Compound, Symmetry, System, Method, Remark, Result
PtCu3 intermetallic, Pm-3m, -, DFT (r2SCAN), -, density of electronic states g(E) within roughly 0.2 eV on either side of the Fermi level 0.418 states/eV per atom
TlNO2, P3121, "(10-10)-oriented surface, 15.9 Å film", HSE12s, doubtful: it includes the strain energy of another functional's geometry, E_surf 0.05 J/m²